Simulation summary

Compound, Case, Method, Remark, Result
methylated amorphous SiO2 with 2.8 × 10¹⁴ Si-CH3/cm² and 1.4 × 10¹⁴ OH/cm² (SiOCH model), "reaction [C4H12NSi]* + Ru(acac)2(CO)2 → [C4H12NSi]Ru(acac)2(CO)* + CO (Ru(acac)2(CO)2 = bis(acetylacetonato)dicarbonylruthenium) at a full inhibitor layer of bis(dimethylamino)dimethylsilane (bound by SiMe2(NMe2)2 + H* → SiC4H12N* + C2H7N; 0.7 per nm²), 1.45 nm² slab cell, gas phase at 10 Pa", transition-state theory on optB88-vdW//r2SCAN+rVV10, not checked against measurements; one patch of a glass that a learned potential made; the slab may have a lower form; with estimated vibrations, log10 of the rate constant of the reaction from the adsorbed state in s⁻¹ (250 °C) -9.3
"amorphous Si3N4 film surface with NH2 and NH site densities of 4.3 and 4.3 nm⁻², respectively", "reaction [C6H5O]* + MoO2Cl2 → Cl* + [C6H5O]MoO2Cl at a full inhibitor layer of phenol (bound by phenol → C6H5O* + H*; 1.7 per nm²), less one molecule per cell,, 1.16 nm² slab cell, gas phase at 10 Pa", transition-state theory on rev-vdW-DF2//r2SCAN+rVV10, not checked against measurements; its edge-sharing tetrahedra may be unusually reactive; one patch of a glass that a learned potential made; the slab has a lower form; with estimated vibrations, log10 of the rate constant of the reaction from the adsorbed state in s⁻¹ (400 °C) -1.5